Calculated properties

Formula & System & Method & Remark & Initial-state O 1s XPS shift produced by the defect at a single atomic site 4.7 Å from its center [eV] & Initial-state Si 2p XPS shift produced by the defect at a single atomic site 4.7 Å from its center [eV] & Initial-state Si 2p XPS shift produced by the defect at a single atomic site 5.4 Å from its center [eV] & Initial-state Hf 4f XPS shift produced by the defect at a single atomic site 5.5 Å from its center [eV] & Initial-state O 1s XPS shift produced by the defect at a single atomic site 5.5 Å from its center [eV] & Initial-state O 1s XPS shift produced by the defect at a single atomic site 6.0 Å from its center [eV] \\
\hline
orthorhombic Hf0.5Zr0.5O2(100) film on an amorphous SiO2 substrate & O vacancy with added 2 H (charge +4; 0.4 Å into the amorphous SiO2 from the interface; nearest its centre are O at 0.6 Å, H at 1.2 Å and Si at 1.2 Å) in a stack & PBEsol on HSE06 geometries & atoms' shifts narrowly missed their lab check; one small model of the interface; the alloy is an ordered stand-in; the passivant doesn't stay bonded at the defect & 0.82 & 0.94 & 0.76 & 0.90 & 0.88 & 0.77 \\